ruthenium (Ru) (Fm-3m), interstitial O at the coherent twin boundary on (111); RPBE on r2SCAN geometries (remark: not checked against measurements); E_seg at the most favorable fault site, negative for attraction to the fault: 0.097 eV; E_seg at the most stable site near the fault, negative for binding: -0.011 eV
gas-phase electron-impact dissociative ionization C2F3Br + e⁻ → Br⁺ + C2F3 + 2e⁻, parent molecule: bromotrifluoroethylene; ωB97M-V//ωB97X-D3(BJ); reaction threshold energy from thermochemistry at 0 K: 15.19 eV
amorphous In-Zn-O (In:Zn = 2:1) containing one interstitial O2 molecule, at a site beside a void where it rests at charge 0 as a triplet O2 molecule, with O bonded to Zn at 2.20 Å, and O bonded to Zn at 2.22 Å; DFT-HSE06 (remark: a learned potential made the glass; not checked against measurements, and a related check on crystals missed; one site in one model); E_c − ε(0/2-): 0.76 eV
gaseous Sr(C5Me5)2⁻, doublet, anion of: bis(pentamethylcyclopentadienyl)strontium; ωB97X-D3(BJ) (remark: more diffuse functions might bind the anion more); shortest centre–ligand Sr–C bond distance: 2.790 Å; longest Sr–C distance from the central atom to a ligand: 2.812 Å; C5Me5-Sr-C5Me5 angle: 138 degrees
a-GaZnO (Ga:Zn = 5:1), Ga atom (neighbours O at 1.81, 1.87, 1.90 and 1.92 Å; nearest metal Ga at 3.08 Å; 4.01 Å from the defect) at an O vacancy (charge +1; the missing O was bonded to 3 Ga; nearest metals Ga at 1.8 Å, Ga at 1.9 Å, Ga at 2.9 Å, Zn at 3.7 Å and Ga at 3.7 Å); HSE06 on r2SCAN geometries (remark: not checked against measurements; a learned potential made the glass; this method's Ga and In couplings were 30 to 70% too small in two measured radicals; the isotropic part lacks core polarization; this form is never the stable one in HSE06); isotropic hyperfine coupling a_iso of gallium-69: 220 MHz; ⁶⁹Ga hyperfine tensor eigenvalue closest to zero: 213 MHz; ⁶⁹Ga hyperfine tensor eigenvalue of second-largest magnitude: 214 MHz; principal value of A(⁶⁹Ga) with the largest magnitude: 232 MHz
m-hafnia, B interstitial, charge +1, atom: O with 1 B at 1.41 Å and 3 Hf at 2.15 to 2.30 Å, 1.4 Å from the defect; DFT-r2SCAN; ground-state Bader charge of O: -1.51 e; Δq_Bader(O) relative to the pristine bulk: -0.22 e
reaction Ir(acac)(CO)2* → Ir(CH3C(O)CC(CH3)O)(CO)2* + H* on Ir(111) precovered with 7.4 O per nm², 1.61 nm² cell, acac: acetylacetonate; harmonic transition-state theory on RPBE//rev-vdW-DF2 (remark: may be too fast, as any rise to the separated fragments isn't counted); log₁₀ of the reaction probability per gas-surface collision at 300 °C, without blocking by the layer: -28.7
amorphous indium gallium zinc oxide with an atomic ratio of In:Ga:Zn = 3:1:1, In atom (bonded to 5 O; 3.64 Å from the defect) at interstitial H (charge -1; as a hydroxyl; nearest metals In at 2.7 Å, In at 2.7 Å, In at 3.0 Å, In at 3.3 Å and In at 3.5 Å); HSE06 on r2SCAN geometries (remark: such values missed their lab check, which had only other elements; a learned potential made the glass; it may ionize in a larger cell; metals trap two of the electrons, and in HSE06 such forms are almost never as stable as charge +1); ¹¹⁵In quadrupolar coupling constant C_Q: 281 MHz
amorphous InGaZnO4 of low density (5.24 g/cm³), Ga atom (bonded to 4 O at 1.82 to 1.89 Å) (the 2nd highest in coupling of 3 such), defect-free, quenched sample 7; DFT-r2SCAN (remark: such values missed their lab check; a learned potential made the glass); ⁷¹Ga C_Q: 19.3 MHz; asymmetry parameter η of the electric field gradient tensor: 0.15
initially clean Si(100)-p(2×2) with buckled dimers after adsorption of 10.2 Br atoms per nm², reaction 1/2 Br2(g) → Br(surface), 1.18 nm² cell; rev-vdW-DF2//r2SCAN+rVV10 (remark: r2SCAN+rVV10 missed its lab check on metals; a rebuilt layer, which a real surface needn't reach); average reaction energy from zero to this coverage: -1.75 eV; mean reaction energy between 8.5 nm⁻² and this coverage: -1.31 eV
V_O–H complex near the a-HfO2/a-In2O3 interface, 0.6 Å into the amorphous In2O3 from interface 1; DFT-r2SCAN (remark: one site in one model; a lower structure may be missing; the passivant doesn't stay bonded at the defect; not checked against measurements); binding energy E_b referenced to an isolated H atom, positive for a bound state, with the defect charge unchanged at +2: 3.01 eV
Si2ON2 (Cmc21), K on Si's site; DFT-HSE06; E_ZPL (hole capture, initial charge -3): 3.54 eV; relaxation energy E_rel (hole capture, initial charge -3): 0.89 eV; average phonon energy ⟨ħω⟩ for hole trapping at a defect of charge -3: 86 meV; S (Huang–Rhys, lower bound) for h⁺ capture at q = -3: 10.4; classical barrier for nonradiative hole capture in charge state -3: 1.97 eV; PL peak position for radiative hole capture by the -3 charge state: 2.65 eV
zinc blende Al0.67Sc0.33N with Zn on 18.8% of the cation sites and compensating vacancies on 6.25% of the N sites, stress-free, one quasi-random Al23Sc16Zn9N45 cell; r2SCAN+rVV10; effective coordination number of nitrogen: 3.7; mean N bond length: 1.954 Å
an isolated pair of neutral Cr and Rh atoms, lowest electronic state found, relative to the separate atoms; scalar-relativistic Hartree-Fock (remark: not checked against measurements); interaction energy at a separation of 2 Å: 2.348 eV
(100) surface of Si0.5Ge0.5 in the 2×1 reconstruction with one H at each end of every dimer, etch step (*Ge)2(*GeH)SiH + HF(g) → (*Ge)(*GeH)SiHF + *GeH (HF breaking the Si-Ge back bond), at the Si that starts bonded to H at 1.49, Ge at 2.38, Ge at 2.39 and Ge at 2.45 Å, whose 2.39 Å bond breaks, 1.22 nm² cell; r2SCAN+rVV10 (remark: one random arrangement of the alloy); r(Si–F) (newly formed bond, product): 1.61 Å; r(Ge–H) (newly formed bond, product): 1.54 Å
amorphous Si3N4 with 4.3 NH2 and 4.3 NH per nm², carrying the product of Mo(cht)(CO)3 → Mo(cht)(CO)2* + CO, reaction Mo(cht)(CO)2* + H2 → MoH(cht)(CO)2* + H* (with that H on an atom that held the fragment), 1.16 nm² cell, gas at 10 Pa; transition-state theory on ωB97M-V//r2SCAN+rVV10 (remark: not checked against measurements; a lower path may exist; its edge-sharing tetrahedra may be unusually reactive; one patch of a glass that a learned potential made; other bonds change too; the adsorbed and transition states count from slightly different forms of the surface; the product can fall back, so it assumes a further step that takes 1 s; the reference surface relaxed to a lower form; the slab has a lower form; with estimated vibrations); log10 of the site-normalized net reaction rate in s⁻¹ at 150 °C, with competing channels neglected: -18.7; log10 of the site-normalized net reaction rate in s⁻¹ at 250 °C, with competing channels neglected: -17.2; log10 of the site-normalized net reaction rate in s⁻¹ at 350 °C, with competing channels neglected: -16.2; log10 of the site-normalized net reaction rate in s⁻¹ at 450 °C, with competing channels neglected: -15.5